Computed values

HSE predicts that Ta substituting for In in InGaZnO4 in R3m (1 in 4) has a theoretical widest band gap in the vicinity of the Fermi level of 2.635 eV and a theoretical energy of the lowest unoccupied state relative to the highest occupied state of 0.000 eV. As measured, undoped InGaZnO4 (R-3m) has a band gap of 3.5 eV (single crystal).
HSE gives a neutral lutetium vacancy (site 1 of 2) in Lu2Te3 in Fddd (40-atom simulation cell, Te-rich chemical potentials) (remark: doubtful: it includes the strain energy of another functional's geometry) an energy of formation of 3.0 eV.
r²SCAN gives a substitutional aluminum impurity at the zinc site (6-fold site) in Zn3NiZr in P-1 (site fraction 1/18) a unit-cell edge length a of 4.006 Å, a b lattice parameter of 5.954 Å, a lattice parameter c of 6.436 Å, a mean distance between the dopant and its 6 nearest neighbours of 2.578 Å and a relative change in volume per atom of 0.257 %.
r²SCAN gives a substitutional zinc impurity at the gallium site (5-fold site) in Ga4PdSc in P2_1/m (site fraction 1/16) a substitution energy E_sub of 0.1 eV.
HSE03 gives Se in C222_1 a theoretical E_g of 1.4 eV. Measurements on Se (grey (trigonal), P3121) find a band gap of 1.8 eV.
PET-OMat-S (machine-learned potential) gives Ca3AgAu2PSb2 in Amm2 a highest Γ-point phonon frequency of the simulation cell of 243.2 cm^-1.
HSE12s predicts that Zn3HgCdTe5 in Cm has a theoretical E_g of 1.5 eV.
r²SCAN gives Zr2Nb2Pd in I4/mmm a formation energy per atom of -0.3 eV atom⁻¹.